Simulation summary

Within r²SCAN, Cl trapped at a vacancy of Ta in Ta2N in P-31m (Cl next to 5 Ta and 4 N) is found to have a lowest of the three local vibrational mode energies of Cl (host atoms fixed) of 22 meV, a Cl LVM energy (middle of 3 modes, fixed host) of 31 meV and an energy of the highest of the three local vibrational modes of Cl in a frozen host lattice of 42 meV.
Within transition-state theory on r2SCAN+rVV10, one NH3 molecule in hydrogenated silicon nitride glass (SiN:H, H atomic fraction 20%) represented by Si44N62H26 (at the bottleneck of one simulation cell, within a ring of 6 Si and 6 N, centered 2.03 Å from the nearest atom of the unperturbed glass, shortest contact H···N 1.49 Å) (remark: not checked against measurements; the glass is a bond-switching model; may hold only below about 10^0 Pa; for the intact gas, which may also react with the glass; a lower path may be missing; uncertain by an order of magnitude or more; a real film may be far more permeable) is found to have a log10 of that cell's dilute-gas permeability in mol/(m s Pa) at 25 °C of -47.9.
Within r2SCAN+rVV10, the reaction PH3(g) → PH2* + H* (dissociative adsorption) at the two atoms of one dimer (bare Ge and bare Ge) on clean Si(001)-2×1 capped by two atomic layers of Ge (periodic surface cell, 2.36 nm²) is found to have a TS distance between the P and Ge atoms that become bonded of 2.35 Å, a TS distance between the H and Ge atoms that become bonded of 1.92 Å, a TS bond length of the P–H bond that is cleaved of 1.66 Å and a lower bound on the size of the imaginary frequency along the reaction coordinate at the TS of 903 cm⁻¹.
Within rev-vdW-DF2, H2O* on Co/Si-terminated CoSi(100) is found to have a ΔZPE_ads of 0.09 eV, a net charge of the adsorbed species by Bader analysis of 0.05 e, a Δφ on adsorption at 1.17 nm² per adsorbate of -0.38 eV and an ω_max of the adsorbate (harmonic) of 3663 cm⁻¹.
Within LAK on r2SCAN geometries, an O atom (bonded to 3 Ga; 3.41 Å from the defect) at interstitial H (charge -1; as H on metal; nearest metals Ga at 1.6 Å, Ga at 2.4 Å, Ga at 2.9 Å, Ga at 3.0 Å and Zn at 3.1 Å) in a-GaZnO (Ga:Zn = 5:1) (remark: such values missed their lab check; a learned potential made the glass; usually not the lowest form at this charge) is found to have a C_Q(¹⁷O) of 6.01 MHz.
N on O's site with added H near the interface of amorphous Al2O3 on amorphous InGaZnO4 (2.7 Å into the amorphous InGaZnO4 from interface 2) was studied in HSE (remark: one site in one model; the glass itself may hold the carrier; includes a wider rearrangement of the stack; an unsure charge correction; its depth differs with its charge; this method missed its lab check), where its ε(+3/0) − E_VBM, a-InGaZnO4 equals 1.99 eV.
Within B2GP-PLYP-D3(BJ)//ωB97X-D3(BJ), the gas-phase ion-pair formation e⁻ + HfCpBr3 → HfBr3⁺ + Cp⁻ + e⁻ (remark: not checked against measurements) is found to have a thermochemical threshold at 0 K of 10.42 eV.
the aqueous cleavage of the Si-H bond of Si(BH3⁻)(SiH3)(OH)-H (a cluster model of silicon with boron) by F⁻ (3 additional explicit H₂O, etchant at 1 mol L⁻¹, associative reaction path) was studied in LC-ωPBE-D3(BJ)/SMD//B3LYP-D4 (remark: this method missed its lab check; the change with temperature is unreliable; continuum solvation is poor at so high a charge), where its log10 k (Eyring, per bond, k in s⁻¹, 80 °C, 1 M etchant) equals -5.9.
Within ωB97M-V//ωB97X-D3(BJ), gaseous CH3NHC(CH)CH3 (remark: not checked against measurements) is found to have an adiabatic ionization potential with rearrangement of the cation of 4.57 eV.
A Zn atom (neighbours O at 1.92, 1.96, 1.97 and 2.06 Å; nearest metal Zn at 2.77 Å; 4.67 Å from the defect) at an O vacancy (charge +1; the missing O was bonded to 4 Zn; nearest metals Zn at 1.8 Å, Zn at 2.0 Å, Zn at 2.2 Å, Zn at 2.7 Å and Zn at 3.6 Å) in a-GaZnO (Ga:Zn = 1:5) was studied in LAK on r2SCAN geometries (remark: a learned potential made the glass; this form is never the stable one in HSE06), where its s-channel spin population in the atom's projector augmented-wave sphere equals 0.002 electrons, its p spin population ρp inside the atom's PAW sphere equals 0.002 electrons and its atomic d spin population ρd within the PAW radius equals 0.001 electrons.
Within transition-state theory on optB88-vdW//r2SCAN+rVV10, the reaction Hf(NMe2)4 → C8H23HfN4* + H* (by C-H scission; Hf(NMe2)4 = tetrakis(dimethylamido)hafnium) at a full inhibitor layer of (dimethylamino)trimethylsilane (bound by SiMe3(NMe2) → SiC5H14N* + ½ H2; 2.0 per nm²), less one molecule per cell, on bare Mo(110) (1.54 nm² cell, gas at 10 Pa) (remark: not checked against measurements; assumes that the H is carried off; its electronic state is in doubt; with estimated vibrations) is found to have a log10 of the net turnover frequency in s⁻¹ at 150 °C, neglecting competing reactions of 4.1, a log10 of the net turnover frequency in s⁻¹ at 250 °C, neglecting competing reactions of 4.1 and a log10 of the net turnover frequency in s⁻¹ at 350 °C, neglecting competing reactions of 4.0.
Within PBE0-D3(BJ) on r2SCAN+rVV10 geometries, the reaction Nb-O + H2O → Nb-OH + H-O of one molecule with one Nb-O bond in non-crystalline Nb2O5 (for one representative 2.05 Å Nb–O bond, attacked Nb coordinated by 7 O, leaving O by 2 Nb, Nb–O–Nb angle 110°) (remark: not checked against measurements; a learned potential made the glass; other bonds change too; the search is unsure in glasses with a metal) is found to have a pre-reactive complex energy relative to the separated reactants (free molecule and empty glass) of -0.77 eV.
Within RPBE on rescaled r2SCAN geometries, a free-standing (0001) nanofilm (thickness 1.75 nm) of molybdenum phosphide in P-6m2 (11 atomic planes, top and bottom surfaces terminated by phosphorus) (remark: not checked against measurements) is found to have an energy per atom relative to the bulk crystal at 0 K (excess atoms referenced to black phosphorus) of 0.111 eV per atom and a surface energy per nominal area at 0 K (excess atoms referenced to black phosphorus) of 1.07 J m-2.
Within ωB97X-D3(BJ), gaseous RuCl2(NH2)⁺ (triplet, cation of: amidodichlororuthenium) is found to have a ruthenium–chlorine distance (centre to ligand) of 2.136 Å, a Ru–N interatomic distance of 1.787 Å, a Cl–Ru–Cl valence angle of 134 deg and a ∠Cl–Ru–N of 113 deg.
Within HSE, Li2BaSi in Pmmn (r2SCAN structure, axes a < c < b) (remark: its Fermi surface is small, so slight doping could change this greatly) is found to have a ballistic-limit conductance per cross-sectional area, current crossing the (111) plane of 0.0221 ×10¹⁵ S/m².
Within PBEsol + non-self-consistent spin-orbit coupling on rescaled r2SCAN geometries, a free-standing (10-10) nanofilm (thickness 0.37 nm) of niobium disilicide in P6222 (atomic layers: 5, termination: Si on both faces, as-cut spacing to next Si layer: 0.66 Å, temperature: 300 K, transport direction: [1-210]) (remark: not checked against measurements) is found to have a ballistic conductance per unit width for a Fermi level shift of -0.2 eV of 3.02 G₀/nm, a ballistic conductance per unit width for a Fermi level shift of -0.1 eV of 2.98 G₀/nm, a ballistic conductance per unit width for a Fermi level shift of +0.1 eV of 3.36 G₀/nm and a ballistic conductance per unit width for a Fermi level shift of +0.2 eV of 3.10 G₀/nm.
a Si dangling bond (backed by two Si and one O) near the interface of HfO2/SiO2 on Si(001) (model 2) (0.6 Å into the Si from interface 4, the lower (001) face of Si against SiO2) was studied in HSE (remark: one site in one model; this method failed its lab check), where its trap energy ET − EV for the +1/0 transition, referenced to the Si valence band equals 0.20 eV and its trap energy ET − EV for the 0/-1 transition, referenced to the Si valence band equals 1.13 eV.
an Mo atom dissolved interstitially in amorphous La2O3 (net charge +2, Fermi energy at midgap, cell average over ground-state sites) was studied in HSE06 on r2SCAN geometries (remark: not checked against measurements; a learned potential made the glass; charge or spin leaves the guest in some cells; the glass settled further in some cells; this method may prefer other sites), where its incorporation energy relative to an isolated Mo atom equals -4.18 eV.
Within r2SCAN ΔSCF, a Mg_Ge center in germanium (at the measured lattice, charge -2, atom: Ge with 3 Ge at 2.42 to 2.43 Å and 1 Mg at 2.50 Å, 2.5 Å from the defect) (remark: such values missed their lab check; one k-point can split like atoms by about 0.3 eV) is found to have a Ge 2p BE shift vs. pristine crystal of -1.15 eV, an initial-state Ge 2p binding-energy shift with respect to the pristine crystal of -1.12 eV and a final-state contribution to the Ge 2p core-level shift relative to the perfect crystal of -0.03 eV.
Within r²SCAN, a nearest-neighbor N_O–V_O pair in ordered Hf0.5Zr0.5O2 in Pc (polar orthorhombic polymorph, Hf/Zr ordered on alternate (001) planes, net charge +1, on O sites with coordination shells [2 Hf at 2.04–2.13 Å + 1 Zr at 2.17 Å] and [2 Hf at 2.13–2.25 Å + 2 Zr at 2.13–2.26 Å]) (remark: such values missed their lab check, which had only other elements) is found to have a ΔEB(Hf 4f) w.r.t. perfect bulk (initial-state approx., 1 atom, 1.9 Å from defect center) of -0.32 eV, a ΔEB(Zr 3d) w.r.t. perfect bulk (initial-state approx., 1 atom, 2.0 Å from defect center) of -0.17 eV, a ΔEB(Hf 4f) w.r.t. perfect bulk (initial-state approx., 1 atom, 2.7 Å from defect center) of 0.02 eV, a ΔEB(Zr 3d) w.r.t. perfect bulk (initial-state approx., 1 atom, 3.2 Å from defect center) of 0.15 eV, a ΔEB(Hf 4f) w.r.t. perfect bulk (initial-state approx., 1 atom, 3.4 Å from defect center) of 0.39 eV and a ΔEB(Zr 3d) w.r.t. perfect bulk (initial-state approx., 1 atom, 4.7 Å from defect center) of 0.29 eV.
Within r2SCAN on r2SCAN+rVV10 geometries, a C atom (bonded to 3 H and C) of gaseous ethoxytrimethylsilane (SiMe3(OEt)) (molecule in vacuo) is found to have a ground-state Bader charge of C of 0.10 e and a Bader charge on C in the core-hole state, including the charge of the hole of -1.08 e.
a free-standing SnO2(101) thin film (rutile, P42/mnm, 6 cation layers) (1 HF adsorbed on each surface per 27 Å² cell) was studied in r2SCAN+rVV10 (remark: not checked against measurements), where its surface stress fxx (x along the 4.75 Å cell edge, tensile > 0) equals 1.12 N/m, its surface stress σs perpendicular to the 4.75 Å cell vector (negative if compressive) equals 1.75 N/m and its absolute value of the shear surface stress τxy with x parallel to the 4.75 Å lattice vector equals 1.40 N/m.
interstitial Cl in non-crystalline In-Zn oxide of metal ratio In:Zn = 2:1 (site where it sits as a chloride ion in charge state -1, Cl bonded to Zn at 2.43 Å and In at 2.55 Å, EF at the CBM, relative to ½Cl2) was studied in HSE06 (relaxed in HSE06) (remark: a learned potential made the glass; not checked against measurements; one site in one model; the glass itself moved as HSE06 relaxed it), where its formation energy in charge state -1 equals -0.27 eV.
A free-standing (001) nanofilm (thickness 0.78 nm) of molybdenum disilicide in I4/mmm (atomic layers: 6, termination: Si on Mo (both surfaces), as-cut outer layer spacing: 1.29 Å, adsorbate: F (ordered, top surface), coverage: 9.7 atoms/nm²) was studied in r²SCAN, where its vertical distance of fluorine above the slab's uppermost atom equals 1.60 Å and its minimum distance between adsorbed F and its nearest Si neighbor equals 1.60 Å.